compound, space group, system, functional, relative energy taking the Immm atomic ordering with 48% unlike-species pairs as zero [meV/atom]
orthorhombic Pb₅Sn₂Te₇, Immm, "Immm site ordering, fraction of unlike pairs = 29%", GFN1-xTB (tight binding), 15.69